Calculated properties

amorphous TiO2 with 4.1 OH per nm², reaction HfCl4 → HfCl3* + Cl*, 1.46 nm² cell, gas at 10 Pa by transition-state theory on HSE06-D3(BJ)//r2SCAN+rVV10 (remark: r2SCAN+rVV10 missed its lab check on sticking probabilities; one patch of a glass that a learned potential made) => log10 of the first-order rate constant for reaction of the adsorbed species, in s⁻¹, at 250 °C 4.7
NH2/NH-terminated amorphous Si3N4 (4.3 NH2/nm², 4.3 NH/nm²), bis(cyclopentadienyl)cobalt adsorbed, cell footprint 1.16 nm² by transition-state theory on rev-vdW-DF2//r2SCAN+rVV10 (remark: not checked against measurements; one patch of a glass that a learned potential made; the slab has a lower form) => molecular desorption activation energy from the local Arrhenius slope at 250 °C 0.52 eV, base-10 logarithm of the rate constant for desorption of the intact molecule in s⁻¹ at 150 °C 10.7, base-10 logarithm of the rate constant for desorption of the intact molecule in s⁻¹ at 250 °C 11.9, base-10 logarithm of the rate constant for desorption of the intact molecule in s⁻¹ at 350 °C 12.7
pseudomorphic aluminum on a bare TiN (111) surface terminated by titanium by PBEsol (remark: the same calculation in r2SCAN+rVV10 missed its lab check on wetting; the slab's magnetism may be an artefact) => wetting energy per atom for monolayer 1 (relative to unstrained bulk metal, negative if wetting is favorable) -0.90 eV, ΔE per atom for adding monolayer 2 from unstrained bulk metal -0.06 eV, ΔE per atom for adding monolayer 3 from unstrained bulk metal 0.02 eV, excess surface energy of the monolayer-covered substrate over the bare substrate, bulk-metal reference -1.87 J/m2, E_b(1 ML) = (E_slab + N E_atom − E_ML/slab)/N 4.71 eV
Mg/Hf co-substituted wurtzite AlN with cation-site fractions of 8.33% Mg and 8.33% Hf, (0001) film, biaxial strain ε = +1%, one quasi-random cation arrangement in an Al40Mg4Hf4N48 cell by r2SCAN (remark: the same calculation in HSE06 missed its lab check) => calculated bandgap energy (counting any defect levels) 3.15 eV
amorphous InGaZnO4 generated with a cooling rate of 270 K/ps, O atom (bonded to 1 In and 2 Ga at 1.85 to 2.09 Å), quenched sample no. 6, free of defects by r2SCAN (remark: such values missed their lab check; a learned potential made the glass) => ¹⁷O quadrupolar coupling constant C_Q 6.08 MHz, η_Q 0.47
Hf-doped InGaZnO4 (R3m, 25% of In sites substituted, 3.1×10²¹ cm⁻³), Ga and Zn ordered into separate layers, periodic impurities in the neutral charge state, lattice vectors from r2SCAN before doping, SOC off by TASK on r2SCAN geometries (remark: not checked against measurements) => change in VBM energy due to doping, with the host atom cores as reference 0.027 eV, spectral weight P_Km(k) of the valence band edge state 98 %, Hf character at the top of the valence band 0.1 %, doping-induced conduction band edge shift (aligned at the host cores) 0.024 eV, unfolded spectral weight of the conduction band minimum 97 %, atom-projected weight of Hf at the conduction band edge E_C 2.6 %
first transition state in the aqueous cleavage of the Si-C bond of Si(OH)3-CH2SiH3 (a cluster model of SiC or SiCO) by HF2⁻, 4 further explicit waters, etchant at 1 mol/L, associative path; at this point: Si-F forms by B3LYP-D4/C-PCM => length of the Si–C bond to the leaving group 1.853 Å, modulus of the imaginary frequency ω_i 165 cm⁻¹, d(Si–F) of the forming bond 2.296 Å, bond angle between the attacking and departing groups 85 deg
a-InGaO (In:Ga = 1:5), O atom (neighbours Ga at 1.86 Å (which has 4 O), Ga at 1.89 Å (5 O), In at 2.15 Å (4 O); 5.02 Å from the defect) at an O vacancy holding one H (charge 0; as H on metal; the missing O was bonded to 3 Ga; nearest metals Ga at 1.7 Å, Ga at 1.9 Å, Ga at 2.2 Å, In at 3.1 Å and Ga at 3.4 Å) by LAK on r2SCAN geometries (remark: not checked against measurements; a learned potential made the glass; this form is never the stable one in HSE06) => one-third of the trace of the ¹⁷O hyperfine tensor -93.0 MHz, principal ¹⁷O hyperfine coupling constant of smallest magnitude -81.0 MHz, ¹⁷O hyperfine tensor eigenvalue of second-largest magnitude -81.0 MHz, largest-magnitude principal component of the oxygen-17 hyperfine interaction -118 MHz